[r2SCAN] NiAl (nickel monoaluminide) [#221], [111] tensile deformation with full transverse and shear relaxation (remark: this method missed its lab check; in r2SCAN an instability sets in before the peak): ideal tensile strength (first peak of the true stress) = 25.9 GPa, ratio of the ideal strength to the Young's modulus = 0.081
[r2SCAN] a-In–Ga–Zn–O with cation ratio In:Ga:Zn = 5:1:6, Zn atom (bonded to 3 O; to 4 O without the defect; 2.97 Å from the defect) at an O vacancy (charge +2; the missing O was bonded to 1 In, 1 Ga and 2 Zn; nearest metals In at 2.2 Å, Zn at 2.6 Å, Zn at 2.8 Å, Ga at 2.9 Å and Zn at 3.0 Å) (remark: not checked against measurements; a learned potential made the glass; the structure isn't a minimum in HSE06; without the cell's charged background, about 0.2 eV higher per unit of positive charge; with the core hole its sign may differ): initial-state Zn 1s binding-energy shift (relative to its element's mean in the defect-free film) = 0.48 eV, initial-state Zn 1s binding-energy shift (relative to the same atom without the defect) = 0.49 eV
[PBE0-D3(BJ)/SMD//B3LYP-D4 with 12 explicit outer waters] reaction [Hf(C3H2O4)(OH)2(H2O)4] ⇌ [Hf(C3H2O4)(OH)3(H2O)]⁻ + 2 H2O + H⁺ in aqueous solution, ligand, in any protonation state: malonate (remark: the same calculation in ωB97M-V/SMD missed its lab check; the method's mean absolute error on like measurements is 2.2 log units): pKa at 25 °C = -0.8
[ωB97M-V/SMD//B3LYP-D4 with no outer waters] the aqueous conversion of [Fe(CH3N5)2(OH)2(H2O)2]⁺ (distorted octahedral, sextet, ligand bound by 2 ring N, protonated at ring N ×2) to [Fe(CH2N5)(CH3N5)(OH)(H2O)3]⁺ (octahedral, sextet, ligand bound by 2 ring N, protonated at ring N), balanced by liquid water; ligand, in any protonation state: 5-aminotetrazolate (remark: not checked against measurements): standard Gibbs energy change at 25 °C = -0.8 kJ/mol
[HSE06] wurtzite GaN [P63mc], interstitial Ti, charge +2, spin 1, about C3v symmetry, nucleus: N with 4 Ga at 1.98 to 2.02 Å and 1 Ti at 2.34 Å, 2.34 Å from the atom with the most spin, mean of 3 alike: isotropic ¹⁴N hyperfine coupling a = 2.85 MHz, axial ¹⁴N hyperfine coupling b (A∥ = a + 2b) = 0.84 MHz, quadrupole coupling eQVzz/h of ¹⁴N = 0.64 MHz, field-gradient asymmetry η = 0.56, net spin on the atom (in its Voronoi cell) = 0.042 electrons, net s spin on the atom (in its PAW sphere) = 0.002 electrons
[r2SCAN+rVV10] HfO2 in the polar orthorhombic Pca2_1 structure with La replacing 6.25% and Al replacing 6.25% of the cations, charge-balanced by vacancies on 3.12% of the O sites, zero pressure, one Hf28La2Al2O62 SQS (remark: not checked against measurements; the polar phase is strongly distorted): mean optical permittivity = 4.59
[ωB97M-V//r2SCAN+rVV10] 3-hexyne adsorbed on Si(100)-(2×1), with one H on each dimer atom, adsorbed without dissociation, 0.85/nm² (remark: not checked against measurements; at best metastable, as a reacted form is lower in r2SCAN+rVV10): adsorption energy (negative if bound) = -0.45 eV
[r2SCAN+rVV10] amorphous SiO2 with 4.1 F per nm², reaction RuO4 → RuO4* (with its Ru=O added across a bond of the surface's Si, which opens), 1.45 nm² cell (remark: an unconfirmed saddle; one patch of a glass that a learned potential made; the slab has a lower form): Bader charge of the reacting Si atom at the transition state = 3.35 e, Bader charge of the reacting Ru atom at the transition state = 2.46 e